DFT results

Ge₂₃Se in P1, triclinic, mid pair; HSE; theoretical HOMO-LUMO energy gap ΔEHL 0.162 eV
Cu₃AsS₄ in P-43m, cubic, niobium incorporated on the copper sublattice, on 1 of 12 sublattice sites; rev-vdW-DF2 (remark: doubtful: the average over energy may be far from the value at the Fermi level itself, and can even change the other way); density of states within about 0.4 eV of the Fermi energy 0.345 states/eV per atom
Ga₁₀PdLa₂ in I4/mmm, tetragonal, (101) surface, 12.9 Å thick film; r²SCAN; surface energy 0.91 J m⁻²
Zr2SeTe3 in Pm, sheet, 1 layer; HSE06+D3(BJ) (remark: doubtful: it includes the strain energy of another functional's geometry); ΔEf -0.96 eV per atom
CaOCl in C2/m, monoclinic, ultrathin sheet, 1L; r2SCAN+D3(BJ)-ATM; valence band maximum below the vacuum level 7.71 eV
Ga₅Mg₆N in R-3c, rhombohedral, neutral interstitial magnesium, 24-atom simulation cell; r2SCAN+SOC; density of states within about 0.4 eV of the Fermi energy 0.291 states/eV per atom
bismuth(III) selenide in P2₁/m, monoclinic; HSE; theoretical band gap Eg 1.53 eV [observed: Bi2Se3 (tetradymite, R-3m): band gap 0.27 eV (298 K)]
Pd₁₂VY₃ in P4/mmm, tetragonal, neutral vacant yttrium site (site 1 of 2), relative to the pure elements, supercell of 32 atoms; SevenNet-0 (machine-learned potential); E_f 4.48 eV
Pd₃NaGe₂ in Imma, orthorhombic; r²SCAN; unit-cell parameter a 7.295 Å; cell parameter along the b axis 9.993 Å; c-axis length 5.808 Å
CaCuAs in P-6m2; HSE; density of states within about 0.4 eV of the Fermi energy 0.143 states/eV per atom
tellurium in Pm-3m, cubic, substitutional selenium dopant, on 1 of 64 sublattice sites; r²SCAN; unit-cell parameter a 3.185 Å; ⟨d⟩ from the doped site to its 6 NNs 3.124 Å; relative variation of the volume per atom -0.454 %
MoW, (100)-oriented film, ca. 8 Å thick, outermost molybdenum exchanged for niobium; TASK; work function Φ 3.43 eV
Ge₃SiC in C2/m, monoclinic, phosphorus incorporated on the carbon sublattice, on 1 of 6 sublattice sites; HSE; ΔE_sub -1.92 eV
CuAg₈ in P-1, triclinic; r²SCAN; density of states within about 0.2 eV of the Fermi energy 0.244 states/eV per atom
CuPt₂, (001)-oriented film, ca. 11 Å thick, outermost platinum exchanged for aluminum; r²SCAN; work function Φ 4.61 eV
barium iron niobate in Fm-3m, cubic, nitrogen incorporated on the oxygen sublattice, on 1 of 24 sublattice sites; HSE (remark: not the ground state); theoretical largest Eg near the Fermi energy 1.060 eV; theoretical HOMO-LUMO energy gap ΔEHL 1.060 eV; total spin magnetic moment of the cell 19 Bohr magnetons; largest atomic spin magnetic moment 4.191 Bohr magnetons